DFT results

Cs12O3Te2 [P21/m] by r2SCAN+rVV10 → D_calc 3.77 g/cm³, cohesive energy of the solid 2.45 eV/atom, DOS at E_F 0.18 per eV per atom
MgHf2TiN4 [P4/mmm], interstitial H by r2SCAN → binding energy (BE) of one additional H atom -1.80 eV, ΔV_rel(H_i) 4.5 Å^3, change in total magnetization of the cell upon insertion of one H atom 0.52 Bohr magnetons
1T-tantalum diselenide by r2SCAN → magnetic moment 0.0 μB per atom
Pd8Rh4Li2Na2Ge3Si3 [C2/m, #12] by r2SCAN → E_f -0.5 eV/atom
TaWB2 [P21/m], (210) surface by RPBE → DFT-RPBE adsorption energy E_ads of N -1.11 eV
Tm5RbTeS7 [Cm, #8] by r2SCAN+rVV10 → B_0 47 GPa
AlBiSr2O6 [Fm-3m, #225], neutral O monovacancy (V_O) by r2SCAN → change in total cell magnetization due to one vacancy 0.00 Bohr magnetons
BiSr2LiSe [P21/m, #11] by r2SCAN → theoretical minimum direct band gap 1.19 eV